First-principles data

r²SCAN+rVV10//rev-vdW-DF2 run on N-terminated ε-TaN(10-11) covered with atomic fluorine, in-plane cell area 1.12 nm² (remark: not checked against measurements; the surface itself rearranges; at best metastable in rev-vdW-DF2; may be far too high, as forms that rebuild the surface were set aside) finished: E_form per adsorbate (mean, 19.7 nm⁻², F2(g) reference) = -3.63 eV
DD-RSH-CAM run on orthorhombic yttrium fluoride, Cu on the Y site (CuY) (remark: this charge state isn't settled) finished: distance between Cu and its nearest neighbor F in the +4 charge state = 1.83 Å, Cu off-site displacement, q = +4 = 0.87 Å, distance between Cu and its nearest neighbor F in the +1 charge state = 1.80 Å, Cu off-site displacement, q = +1 = 0.65 Å, distance between Cu and its nearest neighbor F in the 0 charge state = 1.81 Å, Cu off-site displacement, q = 0 = 0.63 Å